Formula & Symmetry & Case & Method & Remark & Result \\
\hline
HfZrO4 & Pmmn & +1.6% uniaxial strain along [001] & PET-OMat-S (machine-learned potential) & - & E_strain 2.208 meV/atom; longitudinal stress in uniaxial tension (+) or compression (−) 3.734 GPa \\
fluorite-type cobalt disilicide & No. 225 & (001) in-plane biaxial strain of +2.4%, no out-of-plane cell relaxation & r2SCAN & without LO-TO splitting & ω_max(Γ) 323 cm⁻¹ \\
trigonal Al2NP & No. 156 & (0001) in-plane biaxial strain of +1% & PET-MAD-S 1.6 (machine-learned potential) & - & E_strain 2.064 meV/atom; average in-plane stress (σxx + σyy)/2 (tensile > 0) 2.163 GPa \\
rhombohedral AlAs5B4 & No. 160 & - & PBE & - & volume per atom 15.7 Å^3/atom \\
MoReS2Se2 & - & atomically thin sheet, +0.5% in-plane biaxial strain & PBE & doubtful & electron work function 4.72 eV \\
tetragonal Hf2O8SiTi & No. 119 & - & PBEsol & - & crystal density 6.801 g/cc; avg. NN distance rNN 1.780 Å; unit cell dimension a 6.673 Å; cell parameter along the c axis 6.151 Å; Ti-site bond length averaged over the 4 nearest neighbours 1.785 Å \\
B2 AgMg & No. 221 & - & SCAN & - & DOS within ~0.2 eV of EF 0.257 states/eV per atom; average band velocity magnitude at EF 13.94 10⁵ m/s \\
monoclinic Co4NiSi10 & No. 12 & [010] axis strained uniaxially by -2.4% & PBE & - & volume per atom 12.8 Å^3/atom \\
B2 PtTi & No. 221 & external pressure of 9 GPa & r2SCAN & without LO-TO splitting & ω_max(Γ) 168 cm⁻¹ \\
tetragonal BST50 & No. 123 & - & r2SCAN+rVV10 & - & conduction-band effective mass 0.60 m_0 \\
body-centered tetragonal tin & No. 139 & - & PW91 & doubtful: it includes the strain energy of another functional's geometry & E − Eβ-Sn 25.98 meV/atom \\
monoclinic AlBIn2N6Sc2 & No. 8 & - & HSE06 & - & calculated Eg 2.40 eV \\
rhombohedral Fe3Ga2Mo3 & No. 166 & - & MACE-MPA-0 (machine-learned potential) & - & heat of formation 0.01 eV atom⁻¹ \\
Ag2CuSn & P21/m & - & LAK & doubtful: it includes the strain energy of another functional's geometry & heat of formation 0.24 eV atom⁻¹ \\
NbS4W & - & atomically thin sheet & PBE & - & electron work function 5.92 eV \\
hexagonal ordered In0.5Ga0.5S & No. 187 & (0001) in-plane biaxial strain of +1.5% & PBE+D3(BJ) & - & calculated minimum direct energy gap 0.777 eV \\